r2SCAN run on Mg2O6ScTa (R3) finished: spontaneous polarisation = 82.8 μC/cm², switching barrier upper bound = 79.9 meV/atom, polar well depth upper bound = 46.7 meV/atom, ideal switching field upper bound = 51.8 MV/cm, non-polar reference's energy above the crystal = 46.7 meV/atom
r2SCAN+rVV10 run on As2CaSrZn (Cmc2_1) finished: spontaneous polarisation = 17.7 μC/cm², switching barrier upper bound = 48.0 meV/atom, polar well depth upper bound = 48.0 meV/atom, ideal switching field upper bound = 27.3 MV/cm, non-polar reference's energy above the crystal = 48.0 meV/atom
r2SCAN+rVV10 run on CrMoSe2S2 (P-6m2) finished: spontaneous polarisation = 0.0 μC/cm²
r2SCAN run on Ca2Ta2O7 (calcium pyrotantalate) (P2_1) finished: spontaneous polarisation = 10.7 μC/cm², switching barrier upper bound = 7.4 meV/atom, polar well depth upper bound = 7.4 meV/atom, ideal switching field upper bound = 18.2 MV/cm, non-polar reference's energy above the crystal = 7.4 meV/atom
r2SCAN run on MoN3Na3 (Cc) finished: spontaneous polarisation = 8.9 μC/cm², switching barrier upper bound = 10.8 meV/atom, polar well depth upper bound = 8.5 meV/atom, ideal switching field upper bound = 46.6 MV/cm, non-polar reference's energy above the crystal = 8.5 meV/atom
r2SCAN run on HgZn3S4 (Pmn21) finished: spontaneous polarisation = 61.3 μC/cm², switching barrier upper bound = 166 meV/atom, polar well depth upper bound = 166 meV/atom, ideal switching field upper bound = 32.1 MV/cm, non-polar reference's energy above the crystal = 166 meV/atom
r2SCAN run on CuLa2S5Ti (Cmc2_1) finished: spontaneous polarisation = 21.5 μC/cm², switching barrier upper bound = 83.8 meV/atom, polar well depth upper bound = 83.8 meV/atom, ideal switching field upper bound = 58.5 MV/cm, non-polar reference's energy above the crystal = 83.8 meV/atom
r2SCAN run on SbO2 (Pna21) finished: spontaneous polarisation = 5.8 μC/cm², switching barrier upper bound = 3.1 meV/atom, polar well depth upper bound = 3.1 meV/atom, ideal switching field upper bound = 10.4 MV/cm, non-polar reference's energy above the crystal = 3.1 meV/atom
r2SCAN run on Q-phase sodium niobate finished: spontaneous polarisation = 47.5 μC/cm², switching barrier upper bound = 5.5 meV/atom, polar well depth upper bound = 5.5 meV/atom, ideal switching field upper bound = 2.4 MV/cm, non-polar reference's energy above the crystal = 5.5 meV/atom [lab value: NaNbO3 (phase not stated): spontaneous polarisation = 12 μC/cm² (73 K)]
r2SCAN+rVV10 run on Se5Sr2ZnZr (Cmc2_1) finished: spontaneous polarisation = 24.7 μC/cm², switching barrier upper bound = 67.4 meV/atom, polar well depth upper bound = 67.4 meV/atom, ideal switching field upper bound = 39.0 MV/cm, non-polar reference's energy above the crystal = 67.4 meV/atom
r2SCAN+rVV10 run on AgF2O (C2) finished: spontaneous polarisation = 0.4 μC/cm², switching barrier upper bound = 36.3 meV/atom, polar well depth upper bound = 36.3 meV/atom, non-polar reference's energy above the crystal = 36.3 meV/atom
r2SCAN run on LiB6C (Amm2) finished: spontaneous polarisation = 8.3 μC/cm², switching barrier upper bound = 13.2 meV/atom, polar well depth upper bound = 13.2 meV/atom, ideal switching field upper bound = 53.5 MV/cm, non-polar reference's energy above the crystal = 13.2 meV/atom
r2SCAN run on La2Bi4O9 (C2) finished: spontaneous polarisation = 19.0 μC/cm², switching barrier upper bound = 6.2 meV/atom, polar well depth upper bound = 6.2 meV/atom, ideal switching field upper bound = 5.4 MV/cm, non-polar reference's energy above the crystal = 6.2 meV/atom
r2SCAN run on Li2GeO3 (lithium metagermanate) (Cmc2_1) finished: spontaneous polarisation = 78.7 μC/cm², switching barrier upper bound = 52.5 meV/atom, polar well depth upper bound = 52.5 meV/atom, ideal switching field upper bound = 24.8 MV/cm, non-polar reference's energy above the crystal = 52.5 meV/atom
r2SCAN+U run on ZrV2O6 (Cm) finished: spontaneous polarisation = 18.6 μC/cm², switching barrier upper bound = 0.8 meV/atom
r2SCAN+rVV10 run on ordered MoSe0.5S1.5 (P-6m2) finished: spontaneous polarisation = 0.0 μC/cm²
r2SCAN run on BaLaON (Pca21) finished: spontaneous polarisation = 33.1 μC/cm², switching barrier upper bound = 7.7 meV/atom, polar well depth upper bound = 7.7 meV/atom, ideal switching field upper bound = 2.5 MV/cm, non-polar reference's energy above the crystal = 7.7 meV/atom
r2SCAN run on BeCdO2 (Pna2_1) finished: spontaneous polarisation = 90.6 μC/cm², switching barrier upper bound = 148 meV/atom, polar well depth upper bound = 148 meV/atom, ideal switching field upper bound = 45.2 MV/cm, non-polar reference's energy above the crystal = 148 meV/atom
r2SCAN+U run on Mg2NbMoO6 (R3) finished: spontaneous polarisation = 69.0 μC/cm², switching barrier upper bound = 60.4 meV/atom, polar well depth upper bound = 28.4 meV/atom, ideal switching field upper bound = 47.3 MV/cm, non-polar reference's energy above the crystal = 28.4 meV/atom
r2SCAN run on AlGaS5Sr2 (Cmc2_1) finished: spontaneous polarisation = 38.1 μC/cm², switching barrier upper bound = 155 meV/atom, polar well depth upper bound = 155 meV/atom, ideal switching field upper bound = 68.0 MV/cm, non-polar reference's energy above the crystal = 155 meV/atom
r2SCAN run on MgP2 (Pna2_1) finished: spontaneous polarisation = 30.3 μC/cm², switching barrier upper bound = 182 meV/atom, polar well depth upper bound = 182 meV/atom, ideal switching field upper bound = 67.5 MV/cm, non-polar reference's energy above the crystal = 182 meV/atom
r2SCAN run on EuMgH4 (Cmc21) finished: spontaneous polarisation = 22.0 μC/cm², switching barrier upper bound = 36.4 meV/atom, ideal switching field upper bound = 35.1 MV/cm, non-polar reference's energy above the crystal = 36.4 meV/atom
r2SCAN run on Ca3O12SrTi4 (Pm) finished: spontaneous polarisation = 14.5 μC/cm², switching barrier upper bound = 16.0 meV/atom, polar well depth upper bound = 16.0 meV/atom, ideal switching field upper bound = 24.0 MV/cm, non-polar reference's energy above the crystal = 16.0 meV/atom